Compound & Space group & System & Method & Remark & Result & experimental value \\
\hline
WO$_{3}$ (tungstia) & P6$_{3}$22 & - & r²SCAN & doubtful: two programs disagree under PBEsol & strong-absorption onset (α = 10 μm⁻¹) 2.297 eV; reflectance at 589 nm 31.65 %; real refractive index (589 nm) 3.565; k (193 nm) 1.245 & WO3 (P21/c): refractive index 2.3 \\
Pb2Zn4SSe5 & P3m1 & - & r²SCAN & - & electron band mass 1.17 mₑ & - \\
BaPb$_{2}$SrTe$_{4}$ & P2/m & - & r²SCAN & - & electron band mass 0.23 mₑ & - \\
AgBa$_{2}$F$_{2}$LiTe$_{2}$ & P-4m2 & sheared by +4.5% between the [001] and [100] axes & GGA-PBEsol & - & calculated E$_{g}$ 1.99 eV & - \\
AlFeMgNb & F-43m & - & GGA-PBEsol & - & lowest ω$_{opt}$(Γ) (< 0 if imaginary) 195.1 1/cm; birefringence Δn (n$_{e}$ − n$_{o}$) 0.000 & - \\
Co$_{2}$Ga$_{2}$Sn & P-3m1 & - & r²SCAN & - & lowest ω$_{opt}$(Γ) (< 0 if imaginary) 117.0 1/cm & - \\
Br$_{2}$PPb$_{4}$Sb & P2/m & - & HSE & doubtful: it includes the strain energy of another functional's geometry & formation energy from the elements -0.40 eV/atom & - \\
Hf2CoIn & P4/mmm & - & r²SCAN & - & ρ$_{calc}$ 11.78 g/cc; average nearest-neighbor distance 2.827 Å; cell parameter a 3.112 Å; c 7.728 Å; ⟨d⟩ from the Co site to its 8 NNs 2.733 Å & - \\
C12H4Cl4S4 & P21/c & at 1 GPa & DFT-LDA & doubtful & hole effective mass m$_{h}$* harmonically averaged over directions 5.130 mₑ & - \\
CoPd$_{4}$ & I4/m & moments aligned ferromagnetically & TM & - & net magnetic moment μ 0.68 μ_B/atom & - \\
Ti2Co3Cu2 & R3m & - & SevenNet-l3i5 (machine-learned potential) & without LO-TO splitting & top zone-centre optical mode 294 1/cm & - \\
HfO$_{6}$Si$_{2}$ & C222 & pressurized to 5 GPa & mBJ & - & calculated E$_{g}$ 8.18 eV & - \\
Cd$_{2}$Hg$_{2}$S$_{3}$Se & Pm & - & DFT-LDA & - & calculated E$_{g}$ 0.00 eV & - \\
MgGeO3 & Pbca & - & rigid-ion Morse (force field) & - & lowest ω$_{opt}$(Γ) (< 0 if imaginary) 46.98 1/cm & - \\
BiF$_{6}$Mn & R-3 & at the lattice parameters of BiRuF$_{6}$ & GGA-PBEsol & - & electronic DOS in a window of about ±0.2 eV centered on the Fermi energy 0.412 states/eV per atom; spin polarization near E$_{F}$ 100 %; maximum spin magnetic moment on a single atom 3.656 μB & - \\
Ag$_{5}$Al$_{2}$Ca$_{2}$ & P4/mmm & - & r²SCAN & doubtful & electronic DOS in a window of about ±0.2 eV centered on the Fermi energy 0.454 states/eV per atom & - \\